At the r2SCAN level, an O atom (bonded to 2 In and 2 Zn; 2.90 Å from the defect) at an O vacancy holding one H (charge -1; as H on metal; the missing O was bonded to 1 In and 3 Zn; nearest metals Zn at 1.9 Å, Zn at 2.0 Å, Zn at 2.1 Å, In at 2.1 Å and Zn at 3.0 Å) in amorphous indium zinc oxide with an atomic In:Zn ratio of 1:3 (remark: not checked against measurements; a learned potential made the glass; it may ionize in a larger cell; metals trap two of the electrons, and in HSE06 such forms are almost never as stable as charge +1; without the cell's charged background, about 0.2 eV higher per unit of positive charge; with the core hole its sign may differ) shows an initial-state O 1s binding-energy shift (relative to its element's mean in the defect-free film) of 0.12 eV and an initial-state O 1s binding-energy shift (relative to the same atom without the defect) of 0.14 eV. According to r2SCAN, an O atom (of a hydroxyl; neighbours In at 2.20 Å (which has 6 O), In at 2.23 Å (6 O), In at 2.29 Å (6 O); H at 0.995 Å; 1.0 Å from the defect) at interstitial H (charge +1; as a hydroxyl; nearest metals In at 2.6 Å, In at 2.7 Å, In at 2.7 Å, In at 2.8 Å and In at 3.0 Å) in amorphous indium zinc oxide with an atomic In:Zn ratio of 5:1 (remark: not checked against measurements; a learned potential made the glass; without the cell's charged background, about 0.2 eV higher per unit of positive charge; with the core hole its sign may differ) has an initial-state O 1s binding-energy shift (relative to its element's mean in the defect-free film) of 1.25 eV and an initial-state O 1s binding-energy shift (relative to the same atom without the defect) of 1.75 eV. At the r2SCAN level, an O atom (bonded to 1 In and 2 Ga; to 2 In and 2 Ga without the defect; 2.99 Å from the defect) at an O vacancy holding two H (charge +2; as one H on metal and a hydroxyl; the missing O was bonded to 1 In, 1 Ga and 2 Zn; nearest metals Zn at 1.8 Å, Zn at 2.0 Å, Ga at 2.2 Å, In at 2.9 Å and Zn at 3.3 Å) in amorphous In-Ga-Zn oxide (In:Ga:Zn = 2:1:2) (remark: not checked against measurements; a learned potential made the glass; without the cell's charged background, about 0.2 eV higher per unit of positive charge; with the core hole its sign may differ) shows an initial-state O 1s binding-energy shift (relative to its element's mean in the defect-free film) of -0.05 eV and an initial-state O 1s binding-energy shift (relative to the same atom without the defect) of 0.04 eV. At the r2SCAN level, an O atom (neighbours Zn at 1.92 Å (which has 4 O), Zn at 1.99 Å (3 O), Zn at 1.99 Å (5 O), Zn at 2.04 Å (4 O); 2.59 Å from the defect) at interstitial H (charge -1; as H on metal; nearest metals Zn at 1.7 Å, Zn at 1.7 Å, Zn at 2.6 Å, Ga at 2.6 Å and Zn at 3.4 Å) in amorphous Ga-Zn oxide (Ga:Zn = 1:2) (remark: not checked against measurements; a learned potential made the glass; usually not the lowest form at this charge; without the cell's charged background, about 0.2 eV higher per unit of positive charge; with the core hole its sign may differ) shows an initial-state O 1s binding-energy shift (relative to its element's mean in the defect-free film) of -0.54 eV and an initial-state O 1s binding-energy shift (relative to the same atom without the defect) of -0.63 eV. At the r2SCAN level, an O atom (bonded to 3 Ga; 3.12 Å from the defect) at interstitial H (charge -1; as a hydroxyl; nearest metals Ga at 2.5 Å, In at 2.6 Å, Ga at 2.6 Å, In at 2.8 Å and Ga at 2.9 Å) in amorphous indium gallium oxide with an atomic In:Ga ratio of 1:2 (remark: not checked against measurements; a learned potential made the glass; metals trap two of the electrons, and in HSE06 such forms are almost never as stable as charge +1; includes a lasting rearrangement of the glass; without the cell's charged background, about 0.2 eV higher per unit of positive charge; with the core hole its sign may differ) shows an initial-state O 1s binding-energy shift (relative to its element's mean in the defect-free film) of -0.08 eV and an initial-state O 1s binding-energy shift (relative to the same atom without the defect) of -0.31 eV. At the r2SCAN level, an O atom (neighbours Ga at 1.91 Å (which has 5 O), Ga at 1.98 Å (6 O), In at 2.13 Å (5 O); 2.95 Å from the defect) at an O vacancy holding one H (charge -1; as H on metal; the missing O was bonded to 3 Ga; nearest metals Ga at 1.8 Å, Ga at 2.2 Å, Ga at 2.4 Å, Ga at 2.8 Å and Zn at 3.2 Å) in amorphous phase of In-Ga-Zn-O with 1:4:1 cation stoichiometry (remark: not checked against measurements; a learned potential made the glass; it may ionize in a larger cell; metals trap two of the electrons, and in HSE06 such forms are almost never as stable as charge +1; without the cell's charged background, about 0.2 eV higher per unit of positive charge; with the core hole its sign may differ) shows an initial-state O 1s binding-energy shift (relative to its element's mean in the defect-free film) of -0.20 eV and an initial-state O 1s binding-energy shift (relative to the same atom without the defect) of -0.70 eV. At the r2SCAN level, an O atom (bonded to 1 In and 2 Ga; 2.97 Å from the defect) at an O vacancy (charge +2; the missing O was bonded to 2 Ga and 1 Zn; nearest metals Zn at 1.7 Å, Ga at 2.6 Å, Ga at 2.8 Å, Ga at 3.6 Å and Ga at 3.7 Å) in low-density amorphous InGaZnO4 (5.24 g/cm³) (remark: not checked against measurements; a learned potential made the glass; includes a lasting rearrangement of the glass; without the cell's charged background, about 0.2 eV higher per unit of positive charge; with the core hole its sign may differ) shows an initial-state O 1s binding-energy shift (relative to its element's mean in the defect-free film) of 0.57 eV and an initial-state O 1s binding-energy shift (relative to the same atom without the defect) of 0.28 eV. According to r2SCAN, an O atom (bonded to 1 In and 2 Ga; to 1 In and 3 Ga without the defect; 2.19 Å from the defect) at an O vacancy (charge +2; the missing O was bonded to 1 In and 2 Ga; nearest metals Ga at 2.0 Å, In at 2.4 Å, Ga at 2.5 Å, Ga at 3.4 Å and Ga at 3.7 Å) in amorphous indium gallium oxide with an atomic In:Ga ratio of 1:5 (remark: not checked against measurements; a learned potential made the glass; the structure isn't a minimum in HSE06; includes a lasting rearrangement of the glass; without the cell's charged background, about 0.2 eV higher per unit of positive charge; with the core hole its sign may differ) has an initial-state O 1s binding-energy shift (relative to its element's mean in the defect-free film) of 0.48 eV and an initial-state O 1s binding-energy shift (relative to the same atom without the defect) of 0.46 eV. According to r2SCAN, an O atom (bonded to 2 In and 1 Ga; 3.06 Å from the defect) at an O vacancy holding one H (charge -1; as H on metal; the missing O was bonded to 1 In and 2 Ga; nearest metals In at 1.6 Å, Ga at 1.7 Å, Ga at 2.0 Å, Zn at 3.4 Å and In at 3.8 Å) in amorphous phase of In-Ga-Zn-O with 1:2:1 cation stoichiometry (remark: not checked against measurements; a learned potential made the glass; metals trap two of the electrons, and in HSE06 such forms are almost never as stable as charge +1; without the cell's charged background, about 0.2 eV higher per unit of positive charge; with the core hole its sign may differ) has an initial-state O 1s binding-energy shift (relative to its element's mean in the defect-free film) of -0.19 eV and an initial-state O 1s binding-energy shift (relative to the same atom without the defect) of -0.06 eV. At the r2SCAN level, an O atom (bonded to 4 In; 3.21 Å from the defect) at an O vacancy holding two H (charge 0; as two H on metals; the missing O was bonded to 2 In, 1 Ga and 1 Zn; nearest metals Zn at 1.9 Å, Ga at 2.1 Å, In at 2.5 Å, In at 3.1 Å and In at 3.6 Å) in amorphous phase of In-Ga-Zn-O with 3:2:1 cation stoichiometry (remark: not checked against measurements; a learned potential made the glass; with the core hole its sign may differ) shows an initial-state O 1s binding-energy shift (relative to its element's mean in the defect-free film) of -0.56 eV and an initial-state O 1s binding-energy shift (relative to the same atom without the defect) of -0.11 eV. At the r2SCAN level, an O atom (bonded to 3 Ga; 2.94 Å from the defect) at an O vacancy holding one H (charge -1; as H on metal; the missing O was bonded to 3 Ga; nearest metals Ga at 1.3 Å, Ga at 1.8 Å, Ga at 2.5 Å, Ga at 3.0 Å and Ga at 3.1 Å) in amorphous Ga2O3 (remark: not checked against measurements; a learned potential made the glass; metals trap two of the electrons, and in HSE06 such forms are almost never as stable as charge +1; without the cell's charged background, about 0.2 eV higher per unit of positive charge; with the core hole its sign may differ) shows an initial-state O 1s binding-energy shift (relative to its element's mean in the defect-free film) of 0.21 eV and an initial-state O 1s binding-energy shift (relative to the same atom without the defect) of -0.21 eV. At the r2SCAN level, an O atom (bonded to 1 Ga and 3 Zn; 3.18 Å from the defect) at an O vacancy holding one H (charge -1; as H on metal; the missing O was bonded to 1 Ga and 3 Zn; nearest metals Ga at 1.7 Å, Zn at 2.0 Å, Zn at 2.7 Å, Zn at 3.1 Å and Zn at 3.2 Å) in amorphous In-Ga-Zn oxide (In:Ga:Zn = 1:3:6) (remark: not checked against measurements; a learned potential made the glass; it may ionize in a larger cell; metals trap two of the electrons, and in HSE06 such forms are almost never as stable as charge +1; without the cell's charged background, about 0.2 eV higher per unit of positive charge; with the core hole its sign may differ) shows an initial-state O 1s binding-energy shift (relative to its element's mean in the defect-free film) of 0.14 eV and an initial-state O 1s binding-energy shift (relative to the same atom without the defect) of 0.00 eV. According to r2SCAN, an O atom (bonded to 2 In and 1 Ga; to 2 In, 1 Ga and 1 Zn without the defect; 2.70 Å from the defect) at an O vacancy holding two H (charge 0; as two H on metals; the missing O was bonded to 2 Ga and 1 Zn; nearest metals Ga at 1.9 Å, Zn at 1.9 Å, Ga at 2.2 Å, Ga at 2.8 Å and In at 3.6 Å) in amorphous phase of In-Ga-Zn-O with 2:1:1 cation stoichiometry (remark: not checked against measurements; a learned potential made the glass; includes a lasting rearrangement of the glass; with the core hole its sign may differ) has an initial-state O 1s binding-energy shift (relative to its element's mean in the defect-free film) of 0.11 eV and an initial-state O 1s binding-energy shift (relative to the same atom without the defect) of -0.15 eV. At the r2SCAN level, an O atom (bonded to 4 Zn; 2.79 Å from the defect) at an O vacancy holding two H (charge 0; as two H on metals; the missing O was bonded to 2 Ga and 1 Zn; nearest metals Ga at 1.7 Å, Zn at 1.9 Å, Ga at 2.9 Å, Zn at 3.4 Å and Zn at 3.6 Å) in amorphous gallium zinc oxide with an atomic Ga:Zn ratio of 1:5 (remark: not checked against measurements; a learned potential made the glass; includes a lasting rearrangement of the glass; with the core hole its sign may differ) shows an initial-state O 1s binding-energy shift (relative to its element's mean in the defect-free film) of 0.16 eV and an initial-state O 1s binding-energy shift (relative to the same atom without the defect) of 0.06 eV. At the r2SCAN level, an O atom (bonded to 3 In; 3.14 Å from the defect) at an O vacancy holding two H (charge 0; as two H on metals; the missing O was bonded to 3 In; nearest metals In at 2.0 Å, In at 2.2 Å, In at 2.3 Å, Ga at 3.0 Å and Zn at 3.1 Å) in amorphous phase of In-Ga-Zn-O with 4:2:3 cation stoichiometry (remark: not checked against measurements; a learned potential made the glass; with the core hole its sign may differ) shows an initial-state O 1s binding-energy shift (relative to its element's mean in the defect-free film) of -0.20 eV and an initial-state O 1s binding-energy shift (relative to the same atom without the defect) of 0.05 eV. According to r2SCAN, an O atom (bonded to 3 In and 1 Zn; to 2 In and 1 Zn without the defect; 2.97 Å from the defect) at an O vacancy holding one H (charge -1; as H on metal; the missing O was bonded to 3 In; nearest metals In at 1.5 Å, In at 2.1 Å, In at 2.4 Å, Zn at 2.4 Å and In at 3.6 Å) in amorphous indium zinc oxide with an atomic In:Zn ratio of 2:1 (remark: not checked against measurements; a learned potential made the glass; it may ionize in a larger cell; metals trap two of the electrons, and in HSE06 such forms are almost never as stable as charge +1; includes a lasting rearrangement of the glass; without the cell's charged background, about 0.2 eV higher per unit of positive charge; with the core hole its sign may differ) has an initial-state O 1s binding-energy shift (relative to its element's mean in the defect-free film) of 0.31 eV and an initial-state O 1s binding-energy shift (relative to the same atom without the defect) of 0.48 eV. At the r2SCAN level, an O atom (bonded to 3 Ga; 2.98 Å from the defect) at interstitial H (charge -1; as a hydroxyl; nearest metals Ga at 2.3 Å, Zn at 2.4 Å, Ga at 2.5 Å, Ga at 2.6 Å and Ga at 2.7 Å) in amorphous gallium zinc oxide with an atomic Ga:Zn ratio of 5:1 (remark: not checked against measurements; a learned potential made the glass; metals trap two of the electrons, and in HSE06 such forms are almost never as stable as charge +1; includes a lasting rearrangement of the glass; without the cell's charged background, about 0.2 eV higher per unit of positive charge; with the core hole its sign may differ) shows an initial-state O 1s binding-energy shift (relative to its element's mean in the defect-free film) of -0.06 eV and an initial-state O 1s binding-energy shift (relative to the same atom without the defect) of -0.39 eV. At the r2SCAN level, an O atom (bonded to 4 In; 2.17 Å from the defect) at an O vacancy holding two H (charge +2; as one H on metal and a hydroxyl; the missing O was bonded to 4 In; nearest metals In at 2.0 Å, In at 2.3 Å, In at 2.4 Å, In at 3.0 Å and In at 3.7 Å) in In2O3 with an amorphous structure (remark: not checked against measurements; a learned potential made the glass; without the cell's charged background, about 0.2 eV higher per unit of positive charge; with the core hole its sign may differ) shows an initial-state O 1s binding-energy shift (relative to its element's mean in the defect-free film) of -0.14 eV and an initial-state O 1s binding-energy shift (relative to the same atom without the defect) of 0.06 eV. According to r2SCAN, an O atom (bonded to 3 In; 3.81 Å from the defect) at interstitial H (charge +1; as a hydroxyl; nearest metals In at 2.4 Å, In at 2.8 Å, In at 2.8 Å, In at 2.9 Å and Ga at 3.0 Å) in amorphous phase of In-Ga-Zn-O with 4:1:1 cation stoichiometry (remark: not checked against measurements; a learned potential made the glass; without the cell's charged background, about 0.2 eV higher per unit of positive charge; with the core hole its sign may differ) has an initial-state O 1s binding-energy shift (relative to its element's mean in the defect-free film) of -0.31 eV and an initial-state O 1s binding-energy shift (relative to the same atom without the defect) of 0.06 eV. According to r2SCAN, an O atom (bonded to 4 In; 3.77 Å from the defect) at an O vacancy holding one H (charge -1; as H on metal; the missing O was bonded to 2 In and 1 Zn; nearest metals Zn at 1.8 Å, In at 2.1 Å, In at 2.3 Å, In at 3.3 Å and In at 3.4 Å) in amorphous phase of In-Ga-Zn-O with 2:1:3 cation stoichiometry (remark: not checked against measurements; a learned potential made the glass; metals trap two of the electrons, and in HSE06 such forms are almost never as stable as charge +1; includes a lasting rearrangement of the glass; without the cell's charged background, about 0.2 eV higher per unit of positive charge; with the core hole its sign may differ) has an initial-state O 1s binding-energy shift (relative to its element's mean in the defect-free film) of 0.04 eV and an initial-state O 1s binding-energy shift (relative to the same atom without the defect) of -0.03 eV. According to r2SCAN, an O atom (bonded to 3 In and 1 Ga; 2.87 Å from the defect) at interstitial H (charge -1; as a hydroxyl; nearest metals Ga at 2.4 Å, Ga at 2.5 Å, Ga at 2.5 Å, Ga at 2.8 Å and In at 2.9 Å) in amorphous indium gallium oxide with an atomic In:Ga ratio of 1:1 (remark: not checked against measurements; a learned potential made the glass; it may ionize in a larger cell; metals trap two of the electrons, and in HSE06 such forms are almost never as stable as charge +1; includes a lasting rearrangement of the glass; without the cell's charged background, about 0.2 eV higher per unit of positive charge; with the core hole its sign may differ) has an initial-state O 1s binding-energy shift (relative to its element's mean in the defect-free film) of 0.18 eV and an initial-state O 1s binding-energy shift (relative to the same atom without the defect) of -0.21 eV. According to r2SCAN, an O atom (bonded to 3 In and 1 Ga; 3.75 Å from the defect) at interstitial H (charge +1; as a hydroxyl; nearest metals In at 2.6 Å, In at 2.6 Å, In at 3.0 Å, In at 3.1 Å and In at 3.2 Å) in amorphous In-Ga-Zn oxide (In:Ga:Zn = 10:1:1) (remark: not checked against measurements; a learned potential made the glass; includes a lasting rearrangement of the glass; without the cell's charged background, about 0.2 eV higher per unit of positive charge; with the core hole its sign may differ) has an initial-state O 1s binding-energy shift (relative to its element's mean in the defect-free film) of 0.18 eV and an initial-state O 1s binding-energy shift (relative to the same atom without the defect) of 0.29 eV. According to r2SCAN, an O atom (bonded to 2 In and 1 Ga; 2.76 Å from the defect) at interstitial H (charge -1; as H on metal; nearest metals In at 1.9 Å, In at 2.0 Å, In at 2.8 Å, In at 3.1 Å and In at 3.4 Å) in amorphous phase of In-Ga-Zn-O with 2:2:1 cation stoichiometry (remark: not checked against measurements; a learned potential made the glass; usually not the lowest form at this charge; without the cell's charged background, about 0.2 eV higher per unit of positive charge; with the core hole its sign may differ) has an initial-state O 1s binding-energy shift (relative to its element's mean in the defect-free film) of -0.20 eV and an initial-state O 1s binding-energy shift (relative to the same atom without the defect) of -0.16 eV. At the r2SCAN level, an O atom (bonded to 4 Zn; 3.12 Å from the defect) at an O vacancy (charge +2; the missing O was bonded to 2 Ga and 1 Zn; nearest metals Ga at 2.1 Å, Zn at 2.4 Å, Zn at 3.1 Å, Ga at 3.2 Å and Zn at 3.5 Å) in amorphous phase of In-Ga-Zn-O with 1:1:2 cation stoichiometry (remark: not checked against measurements; a learned potential made the glass; without the cell's charged background, about 0.2 eV higher per unit of positive charge; with the core hole its sign may differ) shows an initial-state O 1s binding-energy shift (relative to its element's mean in the defect-free film) of 0.09 eV and an initial-state O 1s binding-energy shift (relative to the same atom without the defect) of 0.27 eV. At the r2SCAN level, an O atom (bonded to 3 In and 1 Ga; 3.50 Å from the defect) at an O vacancy (charge +2; the missing O was bonded to 3 In; nearest metals In at 2.3 Å, In at 2.4 Å, In at 2.5 Å, In at 2.8 Å and Ga at 3.7 Å) in amorphous In-Ga oxide (In:Ga = 3:1) (remark: not checked against measurements; a learned potential made the glass; without the cell's charged background, about 0.2 eV higher per unit of positive charge; with the core hole its sign may differ) shows an initial-state O 1s binding-energy shift (relative to its element's mean in the defect-free film) of 0.40 eV and an initial-state O 1s binding-energy shift (relative to the same atom without the defect) of 0.15 eV. At the r2SCAN level, an O atom (bonded to 2 Ga and 1 Zn; 2.77 Å from the defect) at an O vacancy holding one H (charge -1; as H on metal; the missing O was bonded to 1 In, 1 Ga and 2 Zn; nearest metals Zn at 1.6 Å, In at 1.6 Å, Zn at 2.1 Å, Zn at 2.4 Å and Ga at 2.9 Å) in amorphous phase of In-Ga-Zn-O with 1:1:4 cation stoichiometry (remark: not checked against measurements; a learned potential made the glass; it may ionize in a larger cell; metals trap two of the electrons, and in HSE06 such forms are almost never as stable as charge +1; without the cell's charged background, about 0.2 eV higher per unit of positive charge; with the core hole its sign may differ) shows an initial-state O 1s binding-energy shift (relative to its element's mean in the defect-free film) of 0.05 eV and an initial-state O 1s binding-energy shift (relative to the same atom without the defect) of 0.04 eV. At the r2SCAN level, an O atom (bonded to 2 In and 2 Zn; 2.72 Å from the defect) at an O vacancy holding one H (charge +1; as H on metal; the missing O was bonded to 3 In; nearest metals In at 2.1 Å, In at 2.2 Å, In at 2.9 Å, In at 3.5 Å and Zn at 3.6 Å) in amorphous indium zinc oxide with an atomic In:Zn ratio of 1:5 (remark: not checked against measurements; a learned potential made the glass; without the cell's charged background, about 0.2 eV higher per unit of positive charge; with the core hole its sign may differ) shows an initial-state O 1s binding-energy shift (relative to its element's mean in the defect-free film) of 0.41 eV and an initial-state O 1s binding-energy shift (relative to the same atom without the defect) of 0.33 eV. At the r2SCAN level, an O atom (bonded to 2 In and 1 Zn; 3.83 Å from the defect) at interstitial H (charge +1; as a hydroxyl; nearest metals Zn at 2.3 Å, In at 2.4 Å, In at 2.5 Å, Zn at 2.6 Å and In at 3.0 Å) in amorphous phase of In-Ga-Zn-O with 5:1:6 cation stoichiometry (remark: not checked against measurements; a learned potential made the glass; without the cell's charged background, about 0.2 eV higher per unit of positive charge; with the core hole its sign may differ) shows an initial-state O 1s binding-energy shift (relative to its element's mean in the defect-free film) of -0.02 eV and an initial-state O 1s binding-energy shift (relative to the same atom without the defect) of 0.07 eV. According to r2SCAN, an O atom (bonded to 2 In and 1 Ga; 3.00 Å from the defect) at an O vacancy holding one H (charge -1; as H on metal; the missing O was bonded to 3 In; nearest metals In at 1.8 Å, In at 1.9 Å, In at 2.1 Å, Ga at 3.5 Å and In at 3.7 Å) in amorphous phase of In-Ga-Zn-O with 3:1:1 cation stoichiometry (remark: not checked against measurements; a learned potential made the glass; it may ionize in a larger cell; metals trap two of the electrons, and in HSE06 such forms are almost never as stable as charge +1; without the cell's charged background, about 0.2 eV higher per unit of positive charge; with the core hole its sign may differ) has an initial-state O 1s binding-energy shift (relative to its element's mean in the defect-free film) of 0.29 eV and an initial-state O 1s binding-energy shift (relative to the same atom without the defect) of 0.06 eV.